Calculations on a 2D form of TaNbS4 [Cm] (2 ML) with PBE+D3(BJ) yield a cleavage energy of 0.58 J/m². With DFT (PBEsol), we obtain for IrCu2Al3(100) surface [Cmmm] (film 6.3 angstroms in thickness) a work function of 4.65 eV. With PBE+SOC, we obtain for 2H-Ag(0001) surface (film 9.7 angstroms in thickness) a work function of 4.39 eV. As measured, Ag (Fm-3m) has a work function of 4.74 eV. Calculations on Cr on the Mo site (site 3 of 4) in Mo4S7Se [Pm] (1-in-8 replacement) with DFT (PBEsol) (remark: doubtful: it includes the strain energy of another functional's geometry) yield a substitution energy of 0.83 eV. With DFT (PBEsol), we obtain for Si2C(100) surface [Imm2] (film 9.7 angstroms in thickness) an ionization potential of 5.27 eV. With DFT (r2SCAN), we obtain for KHg2 [Imma] a density of states within about 0.2 eV of the Fermi level of 0.505 states/eV per atom. Calculations on GaAl3N4(100) surface [Pmn21] (film 4.7 angstroms in thickness) with DFT (PBE) yield an electron affinity of 3.59 eV. Calculations on In2Ga2S3Se [P3m1] with hybrid DFT (HSE06) yield a calculated widest gap near the Fermi level of 1.668 eV and a calculated gap between filled and empty levels of 1.668 eV. With PW91, we obtain for Pb5SSe2Te2(11-20) surface [R3m] (film 4.4 angstroms in thickness) an ionization potential of 4.70 eV. Calculations on In2Sn(010) surface [C2/m] (film 5.0 angstroms in thickness) with PET-MAD-S 1.6 (machine-learned potential) yield a surface energy of 0.39 J/m². With PW91, we obtain for W2Co2BP(010) surface [Pmn21] (film 5.8 angstroms in thickness) (remark: doubtful: it includes the strain energy of another functional's geometry) a surface energy of 2.50 J/m². Calculations on VMoNi4 [C2/m] with PBE+D2 yield a density of states within about 0.4 eV of the Fermi level of 0.808 states/eV per atom.